crystal; symmetry; system; theory; remark; result
tetragonal intermetallic Nb6VPt (100) surface; #139; 9.1 Å film; HSE; doubtful: it includes the strain energy of another functional's geometry; surface energy per unit area 2.40 J/m²
monoclinic ordered FrCl0.4I0.6; #12; -; SOGGA; -; heat of formation -1.69 eV per atom
trigonal strontium zinc fluoride (SrZn2F6); #162; -; r²SCAN; doubtful; hole eff. mass (directional harmonic avg.) 5.068 m_e
tetragonal intermetallic PtNi4; #87; point defect V_Pt^0, 30-atom cell, Ni-rich; r²SCAN; -; energy of formation 1.69 eV
tetragonal calcium scandium palladium arsenide (Ca2ScPd3As4); #115; point defect Lu_Sc, 1 in 4; GGA-PBEsol; -; density of states within about 0.4 eV of the Fermi energy 0.375 states/eV per atom
rhombohedral intermetallic Y2VIr3; #166; point defect Ta_V, 1 in 4; GGA-PBEsol; -; density of states within about 0.4 eV of the Fermi energy 0.583 states/eV per atom
gray selenium; -; point defect Bi_Se, 1 in 27; r²SCAN; doubtful: it includes the strain energy of another functional's geometry; ΔE_sub 0.10 eV
tetragonal tungsten iron boride (W2FeB2); #127; point defect C_B, 1 in 12; TM; -; "density of states within about 0.4 eV of the Fermi energy 0.468 states/eV per atom; electron spin polarization in an energy window around EF -18.20 %; net μ_spin per cell 10.59 μ_B; maximum site-projected spin moment 1.665 μ_B"
monoclinic hafnium platinum sulfide (Hf4PtS10); #12; 2D sheet, 2 layers; vdW-DF-C09; -; hole eff. mass (directional harmonic avg.) 0.446 m_e
monoclinic magnesium chromium oxide (Mg2Cr2O7); #12; (110) surface plane, 4.9 Å film; HSE; doubtful: the run may have ended in a false, metastable or unconverged electronic or spin state; calculated bandgap 0.35 eV
monoclinic cesium gold carbide (CsAuC2); #12; -; r²SCAN; -; "length of lattice vector a 6.771 Å; lattice constant b 6.772 Å; cell length c 5.193 Å; density ρ 4.936 g/cc; ⟨dNN⟩ 1.975 Å; average distance from Cs to its 8 nearest neighbors 3.442 Å"
orthorhombic barium lead zirconium oxide (BaPbZr2O6); #44; -; r²SCAN; -; heat of formation -3.20 eV per atom
triclinic ZrSOI2; #2; -; SevenNet-l3i5+D3(BJ) (machine-learned potential); -; "Hill-averaged shear modulus GH 6.70 GPa; isotropic Young's modulus in the Voigt–Reuss–Hill (VRH) scheme 17.94 GPa; highest Γ-point phonon frequency of the simulation cell 655.0 1/cm; energy of mixing ΔE_mix (reference states: ZrS2I2 and ZrO2I2, both in space group P-1) -70.63 meV per atom; ν_VRH 0.340"
tetragonal strontium palladium silicide (SrPdSi3); #107; point defect As_Si (5-fold site), 1 in 27; r²SCAN; -; ΔE_sub -0.34 eV
Ti3CrN4; R-3m; neutral Ti-on-Cr antisite, 32-atom cell, from the pure elements; HSE; doubtful: it includes the strain energy of another functional's geometry; energy of formation -1.98 eV
monoclinic Mg2TeO5; #15; point defect Sb_Mg, 1 in 12; SCAN; -; "net μ_spin per cell 1 μ_B; maximum site-projected spin moment 0.223 μ_B"